## tetragonal HfRh in P4/mmm, cell parameters taken from TiRh
BLYP results
average DOS within approximately ±0.2 eV of the Fermi level: 0.902 states/eV per atom
mean Fermi velocity ⟨vF⟩: 4.881 10⁵ m/s